DFT results

Cd5SSe5Zn [Cm], +1.2% uniaxial strain along [010] by PET-OMat-S (machine-learned potential) → volume 28 Å³ per atom
spinel MgO4Rh2, -3% uniaxial strain along [001], other dimensions held by PET-OMat-S (machine-learned potential) → energy relative to the unstrained cell 7.275 meV/atom, uniaxial stress, positive in tension -6.757 GPa